First-principles data

When In5Co2Zr4 (#10) is calculated with PBEsol, the net magnetization is 0.00 μ_B/atom.
We ran r²SCAN+rVV10 on Cu2BaO2 (#141) and found that its net magnetization is 0.00 μ_B/atom.
When Ti2Ge (#189) is calculated with r²SCAN, the net magnetization is 0.00 μ_B/atom.
We ran r²SCAN on SnAu2Sr2 (#127) and found that its net magnetization is 0.00 μ_B/atom.
When Rh6NaSb4 (#187) is calculated with r²SCAN+rVV10, the net magnetization is 0.00 μ_B/atom.
When Ba3FeTa2O9 (P-3m1) is calculated with r²SCAN, the net magnetization is 0.00 μ_B/atom.
We ran r²SCAN on Sc3SnC (Pm-3m) and found that its net magnetization is 0.00 μ_B/atom.
When BiTe2S6 (C2/m) is calculated with vdW-DF-cx, the net magnetization is 0.00 μ_B/atom.
We ran r²SCAN on TaTiN (#156) and found that its net magnetization is 0.00 μ_B/atom.
When TiYP (#129) is calculated with r²SCAN, the net magnetization is 0.18 μ_B/atom.
When Ag2RbAsS4 (#23) is calculated with r²SCAN+rVV10, the net magnetization is 0.00 μ_B/atom.
When SnZn2Pt5 (#139) is calculated with r²SCAN, the net magnetization is 0.00 μ_B/atom.
We ran r²SCAN on Ca2MgB2O6 (#12) and found that its net magnetization is 0.00 μ_B/atom.
We ran optB86b-vdW on TaSb2 (C2/m) and found that its net magnetization is 0.00 μ_B/atom.
We ran r²SCAN on Fe5P4O16 (#2) and found that its net magnetization is 0.00 μ_B/atom.
When MnTi3B4 (#47) is calculated with r²SCAN (remark: the magnetic order is undecided), the net magnetization is 0.00 μ_B/atom.